Computed values

[r2SCAN+D3(BJ)] HfNbSe4 in P2/m, no. 10, at 3 GPa: V/N = 21.8 Å³ per atom